DFT results

At the PBE+D3 level, an atomically thin sheet of Sb$_{2}$Te$_{2}$Se (remark: doubtful: the cell and its end members may not have kept one structure) shows an energy of mixing from Sb2Se3 and Sb2Te3 as such sheets of -14.18 meV/atom.